Calculated properties

Formula  System  Theory  Remark  Result
Si–N bond rupture upon HCl attack on the silicon nitride model compound SiF3-N(SiH3)2 in aqueous media  associative mechanism, 3 additional explicit waters, preformed etchant complex at 1 mol/L  LC-ωPBE-D3(BJ)/SMD//B3LYP-D4  this method missed its lab check; ωB97M-V's Si-N barriers are far below those from measured etch rates  Δ‡G at 25 °C (greatest increase from the reactants or any preceding local minimum) 48.9 kJ/mol; log10 of the reaction rate per bond in 1/s from the Eyring equation at 25 °C with the preassociated etchant complex at 1 M 4.2
reaction of HF2⁻ with Ge(OSiH3)2(SiH3)-SiH3 in water, breaking the Ge–Si bond (cluster model of native-oxide-covered SiGe)  extra explicit waters: 3, etchant: 1 M, mechanism: associative, path: alternative to the lowest found  ωB97M-V/SMD//B3LYP-D4  this method missed its lab check; rough, as a constrained structure stands in for a saddle; ωB97M-V's barriers for Ge and SiGe are far above those from measured etch rates  Δ‡G at 25 °C (greatest increase from the reactants or any preceding local minimum) 153.3 kJ/mol
wet-etch step in which HF2⁻(aq) breaks the Si-Si bond of SiH2(OH)-Si(SiH3)(GeH3)2 (cluster model of SiGe)  3 extra explicit H2O, [etchant] = 1 M, associative pathway  LC-ωPBE-D3(BJ)/SMD//B3LYP-D4  this method missed its lab check  Δ‡G at 25 °C (greatest increase from the reactants or any preceding local minimum) 57.7 kJ/mol; log10 of the per-bond transition state theory rate in s⁻¹ at 25 °C in 1 M etchant 2.7
aqueous cleavage of the Si-O bond of Si(OH)2-O in the ring Si(OH)2O(Si(OH)2O)2 (a cluster model of strained SiO2) by HF  3 extra explicit H2O, [etchant] = 1 M, associative pathway  PBE0-D3(BJ)/SMD//B3LYP-D4  this method missed its lab check  Δ‡G at 25 °C (greatest increase from the reactants or any preceding local minimum) 46.5 kJ/mol; log10 of the per-bond transition state theory rate in s⁻¹ at 25 °C in 1 M etchant 4.6
the aqueous cleavage of the Si-N bond of Si(NH2)2(OH)-NHSiH3 (a cluster model of silicon nitride) by acid hydrolysis with H3O⁺  no further explicit waters, etchant at 1 mol/L, an alternative to the lowest path found, associative path  ωB97M-V/SMD//B3LYP-D4  this method missed its lab check; with so few waters the separated reactants lie too high, so the etchant seems too reactive; ωB97M-V's Si-N barriers are far below those from measured etch rates  Δ‡G at 25 °C (greatest increase from the reactants or any preceding local minimum) 130.6 kJ/mol
the aqueous cleavage of the Si-Cl bond of Si(OSiH3)2(OH)-Cl (a cluster model of SiO2 with leftover Cl) by HF2⁻  3 further explicit waters, etchant at 1 mol/L, an alternative to the lowest path found, associative path  PBE0-D3(BJ)/SMD//B3LYP-D4  this method missed its lab check  Δ‡G at 25 °C (greatest increase from the reactants or any preceding local minimum) 43.6 kJ/mol
aqueous Si–N cleavage in a silicon nitride cluster model (ring Si(OH)2NH(SiH2NH)2, site Si(OH)2-NH, etching species OH⁻)  3 extra explicit H2O, [etchant] = 1 M, associative pathway  ωB97M-V/SMD//B3LYP-D4  this method missed its lab check; ωB97M-V's Si-N barriers are far below those from measured etch rates  Δ‡G at 25 °C (greatest increase from the reactants or any preceding local minimum) 53.6 kJ/mol; log10 of the per-bond transition state theory rate in s⁻¹ at 25 °C in 1 M etchant 3.4; common logarithm of the per-bond second-order rate constant k_2 in L mol⁻¹ s⁻¹ (Eyring theory, 25 °C, infinite dilution) 3.4
the aqueous cleavage of the Si-Si bond of SiH3-SiH3 (a cluster model of silicon) by H2F3⁻  3 further explicit waters, etchant at 1 mol/L, associative path  PBE0-D3(BJ)/SMD//B3LYP-D4  this method missed its lab check  Δ‡G at 25 °C (greatest increase from the reactants or any preceding local minimum) 95.9 kJ/mol; log10 of the per-bond transition state theory rate in s⁻¹ at 25 °C in 1 M etchant -4.0
H3O⁺-assisted cleavage of the Si–N bond of Si(NHSiH3)(OH)2-NHSiH3 (a Si3N4 model cluster) by HF in water  microsolvated by 3 additional H2O, c(preassociated etchant) = 1 mol/L, competing associative path, not the lowest path found  PBE0-D3(BJ)/SMD//B3LYP-D4  this method missed its lab check; rough, as a constrained structure stands in for a saddle; ωB97M-V's Si-N barriers are far below those from measured etch rates  Δ‡G at 25 °C (greatest increase from the reactants or any preceding local minimum) 35.2 kJ/mol
NH3-assisted hydrolysis of the Si–N bond in the silicon nitride cluster model Si(OH)3-N(SiH3)2 in aqueous solution  3 extra explicit H2O, [etchant] = 1 M, associative pathway  LC-ωPBE-D3(BJ)/SMD//B3LYP-D4  this method missed its lab check; ωB97M-V's Si-N barriers are far below those from measured etch rates  Δ‡G at 25 °C (greatest increase from the reactants or any preceding local minimum) 71.1 kJ/mol; log10 of the per-bond transition state theory rate in s⁻¹ at 25 °C in 1 M etchant 0.3
aqueous cleavage of the Si-Si bond of SiH2(OH)-SiH2PH2 (a cluster model of phosphorus-doped silicon) by F⁻  3 extra explicit H2O, [etchant] = 1 M, associative pathway  ωB97M-V/SMD//B3LYP-D4  this method missed its lab check  Δ‡G at 25 °C (greatest increase from the reactants or any preceding local minimum) 49.5 kJ/mol; log10 of the per-bond transition state theory rate in s⁻¹ at 25 °C in 1 M etchant 4.1; common logarithm of the per-bond second-order rate constant k_2 in L mol⁻¹ s⁻¹ (Eyring theory, 25 °C, infinite dilution) 4.1
H3PO4-mediated Hf–O bond scission in the HfO2 model cluster Hf(OH)3-OHf(OH)3 in water  3 additional explicit H₂O, etchant at 1 mol L⁻¹, path starting with binding of the new group at the metal center  LC-ωPBE-D3(BJ)/SMD//B3LYP-D4  this method missed its lab check; a lower path may exist; the metal has fewer neighbors than in many solids, so may react far more easily than its film; the metal may hold too few waters; ωB97M-V's barriers on metals are below measured ones; forms with a further bridge, which can be much lower, were left out  ΔG‡ at 25 °C (maximum rise in G from the reactants or any prior on- or off-path minimum) 50.8 kJ/mol; log10 of the per-bond transition state theory rate in s⁻¹ at 25 °C in 1 M etchant 3.9
the aqueous oxidation of the Ge-Si bond of GeF3-SiH3 (a cluster model of SiGe) by peracetic acid  3 further explicit waters, etchant at 1 mol/L, an alternative to the lowest path found, multistep oxidation  r²SCAN-D4/SMD//B3LYP-D4  this method missed its lab check; rough, as a constrained structure stands in for a saddle; ωB97M-V's barriers for Ge and SiGe are far above those from measured etch rates  Δ‡G at 25 °C (greatest increase from the reactants or any preceding local minimum) 33.0 kJ/mol
aqueous cleavage of the Si-Si bond of SiH2(OH)-SiH2CH3 (a cluster model of carbon-doped silicon) by HF  3 extra explicit H2O, [etchant] = 1 M, associative pathway  LC-ωPBE-D3(BJ)/SMD//B3LYP-D4  this method missed its lab check  Δ‡G at 25 °C (greatest increase from the reactants or any preceding local minimum) 116.4 kJ/mol; log10 of the per-bond transition state theory rate in s⁻¹ at 25 °C in 1 M etchant -7.6
hydrolysis of the Si–Ge bond in the SiGe cluster model SiH2(GeH3)-GeH3 by H2O in aqueous solution  microsolvated by 3 additional waters, in pure water, associative channel  LC-ωPBE-D3(BJ)/SMD//B3LYP-D4  this method missed its lab check; ωB97M-V's barriers for Ge and SiGe are far above those from measured etch rates  Δ‡G at 25 °C (greatest increase from the reactants or any preceding local minimum) 126.6 kJ/mol; lg(k/s⁻¹) per bond from Eyring theory in pure H2O at 25 °C -9.4
aqueous cleavage of the Si-Cl bond of Si(OSiH3)3-Cl (a cluster model of SiO2 with leftover Cl) by water  adduct-free direct route in pure H₂O, 3 explicit waters in addition to the reactants  PBE0-D3(BJ)/SMD//B3LYP-D4  this method missed its lab check  Δ‡G at 25 °C (greatest increase from the reactants or any preceding local minimum) 53.8 kJ/mol; lg(k/s⁻¹) per bond from Eyring theory in pure H2O at 25 °C 3.4
aqueous ring-opening hydrolysis of Si(OH)2NH(SiH2NH)2 (a cluster representing silicon nitride) via H3PO4-assisted Si–N cleavage at Si(OH)2-NH  3 extra explicit H2O, [etchant] = 1 M, associative pathway  r²SCAN-D4/SMD//B3LYP-D4  this method missed its lab check; ωB97M-V's Si-N barriers are far below those from measured etch rates  Δ‡G at 25 °C (greatest increase from the reactants or any preceding local minimum) 37.9 kJ/mol; log10 of the per-bond transition state theory rate in s⁻¹ at 25 °C in 1 M etchant 6.2
aqueous cleavage of the Si-Br bond of Si(SiH3)3-Br (a cluster model of silicon after a halogen's etch) by water (helped by F⁻)  3 extra explicit H2O, [etchant] = 1 M, associative pathway  r²SCAN-D4/SMD//B3LYP-D4  this method missed its lab check; rough, as its top isn't a saddle  Δ‡G at 25 °C (greatest increase from the reactants or any preceding local minimum) 31.2 kJ/mol; log10 of the per-bond transition state theory rate in s⁻¹ at 25 °C in 1 M etchant 7.3
the aqueous cleavage of the Ge-Si bond of Ge(OSiH3)(SiH3)2-SiH3 (a cluster model of SiGe under its native oxide) by HF2⁻  3 further explicit waters, etchant at 1 mol/L, an alternative to the lowest path found, direct path with no adduct  PBE0-D3(BJ)/SMD//B3LYP-D4  this method missed its lab check; ωB97M-V's barriers for Ge and SiGe are far above those from measured etch rates  Δ‡G at 25 °C (greatest increase from the reactants or any preceding local minimum) 160.1 kJ/mol
aq. HO2⁻ oxidation of Si(OH)2F-SiH3 (Si-Si bond, Si cluster model)  stepwise oxidation mechanism, 3 additional explicit waters, etchant concentration 1 mol/L  ωB97M-V/C-PCM//B3LYP-D4  this method missed its lab check  Δ‡G at 25 °C (greatest increase from the reactants or any preceding local minimum) 39.9 kJ/mol; log10 of the per-bond transition state theory rate in s⁻¹ at 25 °C in 1 M etchant 5.8
aqueous cleavage of the Si-H bond of SiH(SiH3)2-H (a cluster model of silicon) by HF with acetic acid  associative mechanism, 3 additional explicit waters, preformed etchant complex at 1 mol/L  LC-ωPBE-D3(BJ)/SMD//B3LYP-D4  this method missed its lab check  Δ‡G at 25 °C (greatest increase from the reactants or any preceding local minimum) 84.9 kJ/mol; log10 of the reaction rate per bond in 1/s from the Eyring equation at 25 °C with the preassociated etchant complex at 1 M -2.1
reaction of Si(NH2)2F-NHSiH3 (SiN cluster model) with liquid water to break the Si-N bond  no further explicit waters, etchant at 1 mol/L, associative path  ωB97M-V/SMD//B3LYP-D4  this method missed its lab check; probably overstates the barrier, as another protonated group would leave first; ωB97M-V's Si-N barriers are far below those from measured etch rates  Δ‡G at 25 °C (greatest increase from the reactants or any preceding local minimum) 116.6 kJ/mol; lg(k/s⁻¹) per bond from Eyring theory in pure H2O at 25 °C -7.6
the aqueous cleavage of the Mo-O bond of MoO2(OH)-OMoO2OH (a cluster model of MoO3) by two HF  3 further explicit waters, etchant at 1 mol/L, its parts already together, a path on which the metal first binds the new group  ωB97M-V/SMD//B3LYP-D4  this method missed its lab check; the metal has fewer neighbors than in many solids, so may react far more easily than its film; the metal may hold too few waters; ωB97M-V's barriers on metals are below measured ones; forms with a further bridge, which can be much lower, were left out  Δ‡G at 25 °C (greatest increase from the reactants or any preceding local minimum) 39.3 kJ/mol; log10 of the reaction rate per bond in 1/s from the Eyring equation at 25 °C with the preassociated etchant complex at 1 M 5.9
HO2⁻-mediated Ge–Ge bond oxidation of the Ge model cluster GeHF2–GeH3 in water  stepwise oxidation mechanism, 3 additional explicit waters, etchant concentration 1 mol/L  r²SCAN-D4/SMD//B3LYP-D4  this method missed its lab check; ωB97M-V's barriers for Ge and SiGe are far above those from measured etch rates  ΔG‡ at 25 °C (maximum rise in G from the reactants or any prior on- or off-path minimum) 60.2 kJ/mol; log10 of the per-bond transition state theory rate in s⁻¹ at 25 °C in 1 M etchant 2.2